Calculated properties

At the r2SCAN+U and HSE06 level, SrWF5 (#15) shows a static permittivity of 5.
According to DFT-r2SCAN, AuO (#14) has a static permittivity of 12.
According to r2SCAN and r2SCAN+rVV10, chalcostibite-type CuSbSe2 has a static permittivity of 30.
According to DFT-r2SCAN, Na3B7O12 (#2) has a static permittivity of 5.
At the r2SCAN+U and HSE06 level, Ba4FeTi2O10 (#64) shows a static permittivity of 26.
At the DFT-r2SCAN level, Sr2Bi2O2S3 (C2/m) shows a static permittivity of 51.
According to DFT-r2SCAN, xenotime HoPO4 has a static permittivity of 8.
According to DFT-r2SCAN, ZnGaAlO4 (Imma) has a static permittivity of 10.
At the r2SCAN and HSE06 level, Y3BeCrS7 (#173) shows a static permittivity of 15.
According to DFT-r2SCAN, Sr2Ti4O9F2 (#12) has a static permittivity of 33.
At the DFT-r2SCAN level, CdZnS2 (Cm) shows a static permittivity of 9.
At the PBEsol+U level, ordered Ba0.5Sr0.5Fe2O4 (#162) shows a static permittivity of 24.
At the DFT-r2SCAN level, Ag3PO4 (#161) shows a static permittivity of 16.
According to r2SCAN and r2SCAN+rVV10, Cs2ThCl6 (#164) has a static permittivity of 7.
At the r2SCAN and r2SCAN+rVV10 level, ZnIn2Te2S2 (P1) shows a static permittivity of 11.
At the r2SCAN and r2SCAN+rVV10 level, elpasolite Cs2NaYCl6 shows a static permittivity of 7.